At the GGA-PBEsol level, In2AlSbAs2 (Cm) (remark: without LO-TO splitting) shows a highest zone-center phonon of 337 cm-1.
According to MACE-MPA-0 (machine-learned potential), ordered Ge$_{0.8}$Sn$_{0.2}$S$_{0.2}$Se$_{0.8}$ (R3m) (remark: without LO-TO splitting) has a highest zone-center phonon of 229 cm-1.
According to GGA-PBEsol, LuO$_3$ (Cmcm) (under biaxial strain of -1% in the (001) plane) has a calculated band gap of 0.00 eV.
According to r²SCAN, Cu$_2$ZnGeTe$_3$Se (P1) has a density of 5.853 g/cm³, a mean distance to the nearest neighbour of 2.480 Å, a lattice constant a of 5.921 Å, a lattice constant b of 5.922 Å, a lattice constant c of 7.191 Å and a mean distance from Te to its 4 nearest neighbours of 2.600 Å.
At the HSE level, SrMg5Pd2 (Immm) shows a formation energy of -0.49 eV/atom.
At the GGA-PBEsol level, HfPd$_2$Si (P6$_3$/mmc) shows a volume of 16.0 Å³/atom.
According to DFT-LDA, KMgBi (P4/nmm) (at 4 GPa) has a lowest optical phonon at the zone centre (negative if imaginary) of 57.72 cm⁻¹.
According to PET-OMat-S (machine-learned potential), ordered Cs$_{0.5}$Rb$_{0.5}$ZnP (P$\bar{3}$m1) has a volume of 28.1 Å³/atom.
According to GGA-PBEsol, TiCu$_3$ (Pmmn) (-1.5% axial strain in the [100] direction) has a volume of 12.3 Å³/atom.
According to r²SCAN, LuIr$_2$B$_2$N (I4/mmm) has a volume of 12.1 Å³/atom.
At the r²SCAN level, ordered MgSi$_{0.5}$Sn$_{0.5}$ (I4/mmm) shows a volume of 20.4 Å³/atom.
At the r²SCAN level, AgBi$_3$O$_6$ (P2/m) (remark: without LO-TO splitting) shows a highest zone-center phonon of 576 cm-1.
At the HSE level, CaGeP$_2$O$_8$ (C2/m) shows a mean distance from the Ca site to its 6 nearest neighbours of 2.458 Å.
According to r²SCAN, ordered ZnYCuAs1.5P0.5 (Cm) has a density of 6.036 g/cm³, a mean distance to the nearest neighbour of 2.527 Å, a lattice constant a of 15.06 Å, a lattice constant b of 4.061 Å, a lattice constant c of 7.031 Å and a β of the conventional cell of 117.8 °.
At the GGA-PBEsol level, β-Ga$_2$Se$_3$ (Cc) (under biaxial strain of +0.8% in the (001) plane) shows a lowest optical phonon at the zone centre (negative if imaginary) of 50.97 cm⁻¹.
According to DFT-LDA, KLi$_2$SeCl (I4mm) has a formation energy of -1.55 eV/atom.
At the HSE level, CaAuMnSi$_2$ (I$\bar{4}$m2) shows a density of states within about 0.2 eV of the Fermi level of 0.195 states/eV per atom, a spin polarisation near the Fermi level of 20.54 %, a shear modulus (Hill average) of 50.49 GPa, a Young's modulus (Hill average) of 126.8 GPa, an elastic constant C11 of 157.2 GPa and an elastic constant C12 of 34.40 GPa.
According to HSE, ordered Mg$_{0.5}$Zn$_{0.5}$In$_2$O$_4$ (F$\bar{4}$3m) ([111] axis strained by -2.25%, remaining dimensions unchanged) has a calculated smallest direct gap of 3.350 eV.
At the HISS level, SrO$_2$ (Immm) (same cell size and shape as CaO$_2$) shows a calculated band gap of 5.61 eV.
At the r²SCAN level, Ga4CO4 (I-4) (+0.5% uniaxial strain along [110]) shows a static dielectric constant of 7.8.
According to GGA-PBEsol, YAu$_2$Si$_2$ (I4/mmm) has a lowest optical phonon at the zone centre (negative if imaginary) of 53.98 cm⁻¹.
At the HSEsol level, La$_2$Cu (I4/mcm) shows an elastic constant C33 of 38.14 GPa, an elastic constant C44 of 4.05 GPa, a Poisson's ratio (Hill average) of 0.425, a longitudinal speed of sound in a polycrystal of 2.649 km/s, a transverse speed of sound in a polycrystal of 0.955 km/s and an elastic Debye temperature of 106.4 K.
At the r²SCAN level, Ba$_2$Ca$_4$SeS$_5$ (C2/m) shows a static dielectric constant of 16.6.
At the r²SCAN level, CaAgSb (P6$_3$mc) shows a formation energy of -0.80 eV/atom.